DFT results

Q: What does DFT (PBEsol) give for the band of the Si-O stretch of O bonded to Al and Si (mixed with the Al-O stretch of O bonded to Al and Si; one mode per cell) at the reacting site after the step Al-O-H* + HfCl4 → Al-O-HfCl3* + HCl (earlier: AlMe3 monomer binds at O-H and loses Me as CH4, then H2O replaces the grafted group's Me with OH, releasing CH4 (twice)) on OH-terminated α-cristobalite SiO2(101) with 4.9 single Si-OH groups per nm² (1.6 nm² supercell) (remark: such values missed their lab check in r2SCAN+rVV10; the product may have lower forms)?
A: The harmonic vibrational frequency is 1110 cm⁻¹.